Computed values

| crystal | space group | case | method | result |
|---|---|---|---|---|
| NdNi2Ge2 | I4/mmm, No. 139 | (100) surface, slab thickness = 4.1 Å | DFT (PBEsol) | density of states within about 0.2 eV of the Fermi level 1.590 states/eV per atom; spin polarisation near the Fermi level 59.27 %; largest spin moment on one atom 3.236 μB |
| tetragonal ordered PbSe<sub>0.4</sub>Te<sub>0.6</sub>(100) surface | No. 139 | film 8.9 angstroms in thickness | hybrid DFT (HSE06) | ionization energy 4.96 eV |